crystal  space group  system  functional  remark  MC-simulated electron mobility μ_n along the applied field [cm²/Vs]
gallium phosphide (GaP)  P6₃mc  bands: hse06, direction: fastest, kelvin: 300, field: 100, length: 50, screening: 0.0237  ensemble Monte Carlo (on r²SCAN's valleys corrected by HSE06, with an input set by hand)  with an input chosen by hand  390